{"compound": "Cu2TlAlOSe3", "space_group": "P1", "method": "r2SCAN meta-GGA", "formation energy [eV per atom]": -0.7}
{"compound": "MgZr2Au3", "space_group": "P4/mmm", "method": "HSE06 hybrid DFT", "volume [Å³ per atom]": 19}